Compound	Symmetry	Theory	R(450 nm) [%]	R(550 nm) [%]	R(633 nm) [%]	R(650 nm) [%]
Pd₇SbTe₂	I4/mmm, no. 139	r²SCAN	35	44	55	57
Au₂CNTi₄	P3̄m1, no. 164	r²SCAN	48	49	51	51
PrTl3	Pm-3m	r²SCAN	59	71	71	71
AgAl₂Cu	P4/mmm, no. 123	r²SCAN	68	72	77	77
Sc4SiSeS2	P2/m	r²SCAN	32	39	36	35
As₄BrLa₅	I4/m, no. 87	r2SCAN+rVV10	29	32	28	27
CaCuYZn	P4mm, no. 99	r²SCAN	39	41	52	56
HfIn₄Rh₅	P4/mmm, no. 123	r²SCAN	42	45	48	47